DFT results

Q: What does HSE06 hybrid DFT give for the BaAs2Te2Se6 (110) surface (space group P-1) (slab thickness = 8.6 Å)?
A: The calculated band gap Eg is 1.76 eV.

Task: estimate the HSE06 hybrid DFT result for BaGaGe (space group P-6m2).
Answer: calculated band gap Eg 0.00 eV

Task: estimate the HSE06 hybrid DFT result for the RhNiZn2 (110) surface (space group Fm-3m) (slab thickness = 8.2 Å).
Answer: calculated band gap Eg 0.00 eV

Q: What does r2SCAN+SOC give for the (11-20) surface of Ca2LaN2 (space group R-3m) (3.7 Å film)?
A: The calculated band gap Eg is 0.00 eV.

Q: What does r2SCAN+SOC give for the LaYS2 (11-20) surface (space group R-3m) (slab thickness = 5.9 Å)?
A: The calculated band gap Eg is 0.00 eV.

Task: estimate the GGA-PBEsol result for the LiBaP (11-20) surface (space group P6_3/mmc) (slab thickness = 9.0 Å).
Answer: calculated band gap Eg 0.78 eV

Task: estimate the r2SCAN meta-GGA result for the SrAu2P (100) surface (space group I-4m2) (slab thickness = 4.3 Å).
Answer: calculated band gap Eg 0.00 eV

Q: What does r2SCAN meta-GGA give for RaCd2As2 (space group P-3m1)?
A: The calculated band gap Eg is 0.47 eV.

Task: estimate the GGA-PBEsol result for the Pt2Cu5 (001) surface (space group C2/c) (slab thickness = 6.8 Å).
Answer: calculated band gap Eg 0.00 eV

Task: estimate the HSE12 result for Al3PAs2 (space group I-4m2).
Answer: calculated band gap Eg 2.36 eV

Q: What does HSE06 hybrid DFT give for the (110) surface of Ra2Sn (space group Fm-3m) (9.0 Å film)?
A: The calculated band gap Eg is 0.00 eV.

Q: What does MGGAC give for a (010) surface slab of Nb5Ni (approximately 13 Å thick, {110} in cubic notation)?
A: The calculated band gap Eg is 0.00 eV.

Task: estimate the r2SCAN meta-GGA result for Li2TlAsS4 (space group I-42m).
Answer: calculated band gap Eg 1.67 eV

Task: estimate the HSE06 hybrid DFT result for HfNi2As2 (space group P-3m1).
Answer: calculated band gap Eg 0.00 eV

Q: What does HISS give for the Sc6Au5Ga (010) surface (space group Cmmm) (slab thickness = 14.3 Å)?
A: The calculated band gap Eg is 0.00 eV.

Task: estimate the SG4 result for MoO2F2 (molybdenum dioxydifluoride) (space group Cmcm).
Answer: calculated band gap Eg 2.96 eV

Task: estimate the HSE06 hybrid DFT result for the Au4Cu4Ge (001) surface (space group I4/mmm) (slab thickness = 3.8 Å).
Answer: calculated band gap Eg 0.00 eV

Q: What does SG4 give for Sc2Zn2Al (space group P4/mbm)?
A: The calculated band gap Eg is 0.00 eV.

Task: estimate the HISS result for the (001) facet of CrBr2 (chromous bromide) (space group P4_2/mnm) (slab thickness = 7.5 Å).
Answer: calculated band gap Eg 3.04 eV

Q: What does GLLB-SC give for K2TaNbO6 (space group Imm2)?
A: The calculated band gap Eg is 4.39 eV.
Measurements on KTa0.5Nb0.5O3 (alloy) find a band gap of 3.6 eV.

Q: What does HSE06 hybrid DFT give for a (11-20) surface slab of LaTaSi3 (film thickness ~9 Å, plane indexed on the ordered lattice)?
A: The calculated band gap Eg is 0.00 eV.

Q: What does r2SCAN meta-GGA give for Pd4Au4Bi (space group C2/m)?
A: The calculated band gap Eg is 0.00 eV.

Q: What does HSE06 hybrid DFT give for a (110) film of Ta2NbRu2Cu (about 8 Å thick, with Co for the outermost Ru)?
A: The calculated band gap Eg is 0.00 eV.

Task: estimate the HSE06 hybrid DFT result for the (10-10) surface of Ru5Co (space group R32) (8.0 Å film).
Answer: calculated band gap Eg 0.00 eV